{"compound": "Al16C8SeS7", "space_group": "I-4", "method": "r²SCANh", "volume [Å³ per atom]": 15.3}
{"compound": "HfZrB4", "space_group": "Pmmm", "method": "DFT-r2SCAN", "volume [Å³ per atom]": 10.1}
{"compound": "Al1 Gd1 Zn1", "space_group": "P6₃/mmc, no. 194", "method": "r²SCAN+rVV10", "volume [Å³ per atom]": 20.8}
{"compound": "SnGe2Sb3", "space_group": "C2/m", "method": "optB86b-vdW", "volume [Å³ per atom]": 29.9}